{"formula": "monoclinic Ag2HgSnSTe3", "sg": "Cm", "case": "under 4 GPa pressure", "xc": "PET-OMat-S (machine-learned potential)", "average volume per atom [Å³ per atom]": 29.2}
{"formula": "V3Re5", "sg": "P4/mmm", "xc": "r2SCAN+rVV10+SOC", "average volume per atom [Å³ per atom]": 13.9}
{"formula": "trigonal Ga4NP2Sb", "sg": "P3m1", "case": "uniaxial strain ∥ [1-100]: -1%", "xc": "DFT-r2SCAN", "calculated energy gap [eV]": 0.00}
{"formula": "tetragonal Hf2CB", "sg": "I41/amd", "xc": "TM", "calculated energy gap [eV]": 0.00}